zinc-blende boron phosphide, O interstitial defect, neutral, 1e20 defects/cm³ | r2SCAN + T-matrix and Boltzmann transport (remark: this method missed its lab check; rough, as an atom is too loosely held to be harmonic) | mode-averaged phonon-defect scattering rate at 1.5 THz with only the interatomic force constants (IFCs) perturbed 0.019 ns⁻¹ | mode-averaged phonon-defect scattering rate at 2 THz with only the interatomic force constants (IFCs) perturbed 0.11 ns⁻¹ | mode-averaged phonon-defect scattering rate at 3 THz with only the interatomic force constants (IFCs) perturbed 18 ns⁻¹ | mode-averaged phonon-defect scattering rate at 4 THz with only the interatomic force constants (IFCs) perturbed 23 ns⁻¹ | mode-averaged phonon-defect scattering rate at 6 THz with only the interatomic force constants (IFCs) perturbed 23 ns⁻¹ | mode-averaged phonon-defect scattering rate at 8 THz with only the interatomic force constants (IFCs) perturbed 65 ns⁻¹
wurtzite ZnO (P63mc), Cd on Zn's site, neutral, 1e20 defects/cm³ | HSE06 (partly with r2SCAN force constants) + T-matrix and Boltzmann transport (remark: the same calculation in r2SCAN missed its lab check; the longest shear waves are probably too slow) | mode-averaged phonon-defect scattering rate at 0.5 THz with only the interatomic force constants (IFCs) perturbed 0.012 ns⁻¹ | mode-averaged phonon-defect scattering rate at 1 THz with only the interatomic force constants (IFCs) perturbed 0.16 ns⁻¹
4H-silicon carbide, Ni incorporated on the C sublattice, 4H polytype, quasi-cubic (k) C site, neutral, 1e20 defects/cm³ | HSE06 (partly with r2SCAN force constants) + T-matrix and Boltzmann transport (remark: the same calculation in r2SCAN missed its lab check; from a small supercell, whose images affect the defect strongly) | mode-averaged phonon-defect scattering rate at 2 THz with only the interatomic force constants (IFCs) perturbed 3.3 ns⁻¹ | mode-averaged phonon-defect scattering rate at 3 THz with only the interatomic force constants (IFCs) perturbed 32 ns⁻¹ | mode-averaged phonon-defect scattering rate at 4 THz with only the interatomic force constants (IFCs) perturbed 250 ns⁻¹ | mode-averaged phonon-defect scattering rate at 6 THz with only the interatomic force constants (IFCs) perturbed 250 ns⁻¹ | mode-averaged phonon-defect scattering rate at 8 THz with only the interatomic force constants (IFCs) perturbed 200 ns⁻¹ | mode-averaged phonon-defect scattering rate at 12 THz with only the interatomic force constants (IFCs) perturbed 140 ns⁻¹
indium gallium zinc oxide (ZnInGaO₄) (R3m), W incorporated on the Zn sublattice, ordered model, charge +4, no free-carrier scattering, 1e20 defects/cm³ | r2SCAN + T-matrix and Boltzmann transport (remark: this method missed its lab check on dopants that give free carriers; the defect's scattering is probably a little low; the real, disordered material conducts heat much less well) | mode-averaged phonon-defect scattering rate at 0.5 THz with only the interatomic force constants (IFCs) perturbed 0.11 ns⁻¹ | mode-averaged phonon-defect scattering rate at 1 THz with only the interatomic force constants (IFCs) perturbed 1.9 ns⁻¹ | mode-averaged phonon-defect scattering rate at 1.5 THz with only the interatomic force constants (IFCs) perturbed 13 ns⁻¹ | mode-averaged phonon-defect scattering rate at 2 THz with only the interatomic force constants (IFCs) perturbed 100 ns⁻¹ | mode-averaged phonon-defect scattering rate at 3 THz with only the interatomic force constants (IFCs) perturbed 120 ns⁻¹ | mode-averaged phonon-defect scattering rate at 4 THz with only the interatomic force constants (IFCs) perturbed 140 ns⁻¹
diamond-cubic germanium (Fd-3m), Sb on a lattice site, charge +1, no free-carrier scattering, 1e20 defects/cm³ | PBEsol (partly with r2SCAN force constants) + T-matrix and Boltzmann transport (remark: the same calculation in r2SCAN missed its lab check on dopants that give free carriers; the host's gap nearly or wholly closes in this functional) | mode-averaged phonon-defect scattering rate at 0.5 THz with only the interatomic force constants (IFCs) perturbed 0.0013 ns⁻¹ | mode-averaged phonon-defect scattering rate at 1 THz with only the interatomic force constants (IFCs) perturbed 0.031 ns⁻¹ | mode-averaged phonon-defect scattering rate at 1.5 THz with only the interatomic force constants (IFCs) perturbed 0.54 ns⁻¹ | mode-averaged phonon-defect scattering rate at 2 THz with only the interatomic force constants (IFCs) perturbed 7.1 ns⁻¹ | mode-averaged phonon-defect scattering rate at 3 THz with only the interatomic force constants (IFCs) perturbed 5.1 ns⁻¹ | mode-averaged phonon-defect scattering rate at 4 THz with only the interatomic force constants (IFCs) perturbed 0.30 ns⁻¹
wurtzite aluminum nitride, Pb incorporated on the Al sublattice, charge -1, no free-carrier scattering, 1e20 defects/cm³ | PBEsol (partly with r2SCAN force constants) + T-matrix and Boltzmann transport (remark: the same calculation in r2SCAN missed its lab check on dopants that give free carriers; the defect's scattering is probably a little low) | mode-averaged phonon-defect scattering rate at 2 THz with only the interatomic force constants (IFCs) perturbed 1.9 ns⁻¹ | mode-averaged phonon-defect scattering rate at 3 THz with only the interatomic force constants (IFCs) perturbed 21 ns⁻¹ | mode-averaged phonon-defect scattering rate at 4 THz with only the interatomic force constants (IFCs) perturbed 240 ns⁻¹ | mode-averaged phonon-defect scattering rate at 6 THz with only the interatomic force constants (IFCs) perturbed 130 ns⁻¹ | mode-averaged phonon-defect scattering rate at 8 THz with only the interatomic force constants (IFCs) perturbed 110 ns⁻¹ | mode-averaged phonon-defect scattering rate at 12 THz with only the interatomic force constants (IFCs) perturbed 83 ns⁻¹
cubic aluminum arsenide, Cu interstitial defect, charge +1, no free-carrier scattering, 1e20 defects/cm³ | HSE06 (partly with r2SCAN force constants) + T-matrix and Boltzmann transport (remark: the same calculation in r2SCAN missed its lab check on dopants that give free carriers; the defect's scattering is probably a little low) | mode-averaged phonon-defect scattering rate at 0.5 THz with only the interatomic force constants (IFCs) perturbed 0.0020 ns⁻¹ | mode-averaged phonon-defect scattering rate at 1 THz with only the interatomic force constants (IFCs) perturbed 0.042 ns⁻¹ | mode-averaged phonon-defect scattering rate at 1.5 THz with only the interatomic force constants (IFCs) perturbed 0.37 ns⁻¹ | mode-averaged phonon-defect scattering rate at 2 THz with only the interatomic force constants (IFCs) perturbed 4.3 ns⁻¹ | mode-averaged phonon-defect scattering rate at 3 THz with only the interatomic force constants (IFCs) perturbed 38 ns⁻¹ | mode-averaged phonon-defect scattering rate at 4 THz with only the interatomic force constants (IFCs) perturbed 33 ns⁻¹
boron nitride (BN) (F-43m), As incorporated on the N sublattice, neutral, 1e20 defects/cm³ | PBEsol (partly with r2SCAN force constants) + T-matrix and Boltzmann transport (remark: the same calculation in r2SCAN missed its lab check) | mode-averaged phonon-defect scattering rate at 3 THz with only the interatomic force constants (IFCs) perturbed 0.027 ns⁻¹ | mode-averaged phonon-defect scattering rate at 4 THz with only the interatomic force constants (IFCs) perturbed 0.087 ns⁻¹ | mode-averaged phonon-defect scattering rate at 6 THz with only the interatomic force constants (IFCs) perturbed 0.51 ns⁻¹ | mode-averaged phonon-defect scattering rate at 8 THz with only the interatomic force constants (IFCs) perturbed 1.9 ns⁻¹ | mode-averaged phonon-defect scattering rate at 12 THz with only the interatomic force constants (IFCs) perturbed 15 ns⁻¹ | mode-averaged phonon-defect scattering rate at 16 THz with only the interatomic force constants (IFCs) perturbed 69 ns⁻¹